Calculated properties

Calculations on lithium lanthanum tin phosphide (LiLaSnP2) [Pmmm] with SevenNet-0 (machine-learned potential) (remark: without LO-TO splitting) yield a highest zone-center phonon of 348 cm⁻¹.